{"compound": "GaInSb2", "space_group": "P3m1, trigonal", "system": "neutral In monovacancy, 36-atom supercell", "method": "DFT-LDA", "average nearest-neighbor outward relaxation at the defect site [Å]": -0.488, "maximum change in position of a host atom [Å]": 0.539}
{"compound": "tin monosulfide(0 1 0)", "space_group": "Pnma, orthorhombic", "system": "film 8.0 angstroms in thickness", "method": "HSE06@PBE", "E_vac − E_VBM [eV]": 5.49, "measured": "SnS (Pnma): ionisation energy = 4.71 eV (single crystal, 300 K, XPS)"}
{"compound": "TiMo3C2N2", "space_group": "P3m1, trigonal", "method": "MACE-MPA-0 (machine-learned potential)", "compression modulus [GPa]": 337}
{"compound": "SnSb2Se2Te2", "space_group": "R3m", "system": "sheet, 1 layer", "method": "r2SCAN+rVV10", "remark": "doubtful", "EA [eV]": 4.63}
{"compound": "MgZnSSe", "space_group": "P3m1", "method": "DFT (PBEsol)", "compression modulus [GPa]": 60}
{"compound": "copper", "system": "(0001)-oriented slab, ~15 Å thick, outermost Cu replaced by Pd", "method": "DFT (PBE)", "theoretical band-gap energy [eV]": 0.00}
{"compound": "Mo2ReS3Se3", "space_group": "Cm, monoclinic", "system": "2D sheet, 2-layer", "method": "PBE+D3(BJ)", "remark": "doubtful", "E_vac − EF [eV]": 3.94}
{"compound": "AgAl3(0 1 0)", "space_group": "R-3m, rhombohedral", "system": "film 8.7 angstroms in thickness", "method": "vdW-DF-C09", "remark": "doubtful: it includes the strain energy of another functional's geometry", "γ_surf [J/m²]": 1.28}
{"compound": "ilmenite-type lithium tantalate", "system": "neutral O interstitial, 40-atom supercell", "method": "DFT (PBE)", "maximum change in position of a host atom [Å]": 0.826}
{"compound": "cubic zirconium oxysulfide(0 0 1)", "system": "film 11.5 angstroms in thickness", "method": "DFT (PBE)", "γ_surf [J/m²]": 1.32}
{"compound": "CoB", "space_group": "Pnma", "system": "(100) surface, 12.7 Å film", "method": "DFT (PBEsol)", "mean NN distance [Å]": 1.937, "geometric slab thickness excluding atomic radii [Å]": 11.68, "minimum nearest-neighbour distance [Å]": 1.807}
{"compound": "CdZn2O3", "space_group": "P3m1, trigonal", "system": "La atom occupying a Cd lattice site, 1-in-4 replacement", "method": "PBE+D3", "remark": "doubtful: it includes the strain energy of another functional's geometry", "substitutional energy [eV]": -4.21}